r²SCAN+rVV10//rev-vdW-DF2 run on *CCHCHCHCCHO + *O → *CCCHCHCCHO + *OH on Mo(111) (remark: the same calculation in rev-vdW-DF2 missed its lab check) finished: activation barrier from the separately adsorbed reactants = 1.12 eV
optB88-vdW//rev-vdW-DF2 run on H2_ads + Cl_ads -> HCl_ads + H_ads on TaSi2(10-12) (Si-terminated) (remark: the same calculation in rev-vdW-DF2 missed its lab check) finished: activation barrier from the separately adsorbed reactants = 1.15 eV